gallium zinc oxide (amorphous, 1 Ga per 5 Zn), O atom (bonded to 3 Ga; 2.70 Å from the defect) at an O vacancy (charge 0; the missing O was bonded to 2 Ga and 1 Zn; nearest metals Ga at 1.5 Å, Ga at 1.5 Å, Zn at 2.1 Å, Zn at 3.0 Å and Zn at 3.4 Å) by r²SCAN (remark: such values missed their lab check; a learned potential made the glass) → quadrupole coupling C_Q of ¹⁷O 6.05 MHz, field-gradient asymmetry η 0.18
indium zinc oxide (amorphous, 2 In per 1 Zn), O atom (bonded to 2 In and 1 Zn; 3.10 Å from the defect) at two interstitial H from a split H2 (charge 0; as one H on metal and a hydroxyl; the metals nearest to either H are Zn at 1.8 Å, In at 2.0 Å, Zn at 2.5 Å, In at 2.6 Å and In at 2.6 Å) by r²SCAN (remark: such values missed their lab check; a learned potential made the glass) → quadrupole coupling C_Q of ¹⁷O 5.04 MHz, field-gradient asymmetry η 0.43
amorphous indium gallium zinc oxide with an atomic ratio of In:Ga:Zn = 2:1:3, O atom (bonded to 2 In, 1 Ga and 1 Zn; to 1 In, 1 Ga and 1 Zn without the defect; 3.72 Å from the defect) at an O vacancy (charge +2; the missing O was bonded to 1 Ga and 2 Zn; nearest metals Zn at 2.0 Å, Ga at 2.4 Å, Zn at 2.7 Å, Zn at 2.8 Å and Ga at 3.3 Å) by LAK on r²SCAN geometries (remark: such values missed their lab check; a learned potential made the glass; includes a lasting rearrangement of the glass) → quadrupole coupling C_Q of ¹⁷O 3.58 MHz
gallium zinc oxide (amorphous, 2 Ga per 1 Zn), O atom (bonded to 1 Ga and 2 Zn; 3.91 Å from the defect) at interstitial H (charge +1; as a hydroxyl; nearest metals Ga at 2.3 Å, Ga at 2.6 Å, Ga at 2.7 Å, Ga at 3.1 Å and Ga at 3.3 Å) by HSE06 on r²SCAN geometries (remark: such values missed their lab check; a learned potential made the glass; includes a lasting rearrangement of the glass) → quadrupole coupling C_Q of ¹⁷O 3.89 MHz